{"compound": "Ba3MgGa4", "space_group": "No. 59", "method": "DFT-r2SCAN", "unscreened plasma energy of free electrons [eV]": 1.58, "least unscreened plasma energy over polarisations [eV]": 0.87, "lowest plasmon [eV]": 10.32, "sunlight absorbed by an opaque piece [%]": 47, "daylight through a 10 nm film [%]": 24, "width of hyperbolic range [eV]": 0.00}